Calculated properties

Crystal  Symmetry  Method  Bulk modulus [GPa]
Ba4Sr8Mg3In  I4mm  DFT (PBEsol)  15